DFT results

In experiments on InSb (cubic, F-43m), the density is 5.78 g/cm³. Within PBEsol, rock-salt InSb [Fm-3m] is found to have a lattice constant a of 6.037 Å, a density of 7.142 g/cm³ and a mean distance to the nearest neighbour of 3.018 Å. Li3Ni3VO8 [R-3m] was studied in PBE+U, where its lattice constant a equals 5.864 Å and its lattice constant c equals 14.52 Å. ordered ZnSn0.5Ge0.5O3 [#146] (-2.4% biaxial strain parallel to (0001)) was studied in LDA, where its lattice constant a equals 4.979 Å, its lattice constant c equals 13.94 Å, its density equals 6.960 g/cm³, its mean distance to the nearest neighbour equals 1.915 Å, its shortest distance from Ge to its first shell of neighbours equals 1.858 Å and its longest distance from Ge to its first shell of neighbours equals 1.937 Å. Within PBE, Mg7SeTe6 [R-3m] is found to have a lattice constant a of 4.179 Å, a lattice constant c of 71.60 Å, a density of 4.668 g/cm³, a mean distance to the nearest neighbour of 2.946 Å, a shortest distance from Se to its first shell of neighbours of 2.854 Å and a longest distance from Se to its first shell of neighbours of 2.854 Å. When AlTaO4 (alumotantite, Pbcn) is measured, the density is 7.47 g/cm³. Within PBEsol, AlTaO4 [Cmmm] is found to have a lattice constant a of 6.388 Å, a lattice constant b of 6.518 Å, a lattice constant c of 2.983 Å, a density of 7.270 g/cm³, a mean distance to the nearest neighbour of 1.943 Å and a shortest distance from O to its first shell of neighbours of 1.930 Å. K2BrI [P4/mmm] was studied in PBE, where its lattice constant a equals 4.200 Å, its lattice constant c equals 8.396 Å, its density equals 3.195 g/cm³, its mean distance to the nearest neighbour equals 3.609 Å, its shortest distance from I to its first shell of neighbours equals 3.695 Å and its longest distance from I to its first shell of neighbours equals 3.695 Å. Within PBEsol, ordered AlTa0.5Nb0.5O4 [#8] is found to have a lattice constant a of 12.15 Å, a lattice constant b of 3.775 Å, a lattice constant c of 6.462 Å, a density of 5.362 g/cm³, a mean distance to the nearest neighbour of 1.863 Å and a β of the conventional cell of 107.8 °. Within PBE, InGa2Al3N6 [Cm] (-2.4% biaxial strain in the (010) plane) is found to have a lattice constant a of 11.64 Å, a lattice constant b of 3.277 Å, a lattice constant c of 7.476 Å, a density of 5.057 g/cm³, a mean distance to the nearest neighbour of 1.907 Å and a shortest distance from Ga to its first shell of neighbours of 1.916 Å. In the lab, RhTe2 (P-3m1) shows a = 3.92, c = 5.41 Å (CdI2 type, high-temperature form) and a density of 8.26 g/cm³ (X-ray density). Within PBE, CdI2-type RhTe2 is found to have a lattice constant a of 3.962 Å, a lattice constant c of 5.471 Å, a density of 7.993 g/cm³ and a mean distance to the nearest neighbour of 2.666 Å. Within PBEsol, Co3 Fe2 Ni6 Pt1 [#6] (-1% biaxial strain parallel to (010)) is found to have a lattice constant a of 4.939 Å, a lattice constant b of 3.557 Å, a lattice constant c of 7.806 Å, a density of 10.64 g/cm³, a mean distance to the nearest neighbour of 2.419 Å and a shortest distance from Co to its first shell of neighbours of 2.398 Å. Within PBEsol, Cd1 Hg1 S3 Zn1 [#156] is found to have a lattice constant a of 4.009 Å, a lattice constant c of 9.950 Å, a density of 5.689 g/cm³ and a mean distance to the nearest neighbour of 2.426 Å. Gd3 O16 V4 Y1 [#21] was studied in PBE+U, where its lattice constant a equals 6.405 Å, its lattice constant b equals 10.30 Å and its lattice constant c equals 10.30 Å. C1 Nb1 P1 V1 [#187] was studied in PBEsol, where its lattice constant a equals 3.162 Å, its lattice constant c equals 11.15 Å, its density equals 6.427 g/cm³, its mean distance to the nearest neighbour equals 2.208 Å, its shortest distance from C to its first shell of neighbours equals 2.078 Å and its longest distance from C to its first shell of neighbours equals 2.194 Å. As measured, LaNiO3 (R-3c) has a = 5.452, c = 13.157 Å (rhombohedral perovskite) and a density of 7.212 g/cm³ (perovskite, from unit-cell volume). Within PBEsol, LaNiO3 [R-3c] is found to have a lattice constant a of 5.412 Å, a lattice constant c of 12.94 Å, a density of 7.457 g/cm³ and a mean distance to the nearest neighbour of 2.021 Å. Within PBEsol, Ca2 O6 Pt1 Ti1 [#12] (+0.5% biaxial strain parallel to (010)) is found to have a lattice constant a of 9.935 Å, a lattice constant b of 3.049 Å, a lattice constant c of 7.385 Å, a density of 6.223 g/cm³, a mean distance to the nearest neighbour of 2.052 Å and a shortest distance from Ti to its first shell of neighbours of 1.934 Å. Within PBE+D3(BJ), W2S3Te [Imm2] (-0.5% uniaxial strain along [100]) is found to have a lattice constant a of 3.218 Å, a lattice constant b of 25.84 Å, a lattice constant c of 5.565 Å, a density of 8.489 g/cm³, a mean distance to the nearest neighbour of 2.458 Å and a shortest distance from Te to its first shell of neighbours of 2.706 Å.